In-Ga-Zn oxide (amorphous, 2:3:1 metal atomic ratio), O atom (bonded to 1 In and 2 Ga; 2.70 Å from the defect) at an O vacancy with one H 2.0 Å away (charge -1; as H on metal; the missing O was bonded to 1 In and 2 Ga; the metals nearest to the vacant site are In at 1.5 Å, Ga at 2.0 Å, Ga at 2.6 Å, Zn at 3.3 Å and Ga at 3.4 Å) | r²SCAN (remark: not checked against measurements; a learned potential made the glass; it may ionize in a larger cell; metals trap two of the electrons, and in HSE06 such forms are almost never as stable as charge +1; without the cell's charged background, about 0.2 eV higher per unit of positive charge; with the core hole its sign may differ) | O 1s BE shift (initial state only) vs. mean O BE of the defect-free film: -0.16 eV | defect-induced initial-state shift in the O 1s binding energy of the same atom: 0.01 eV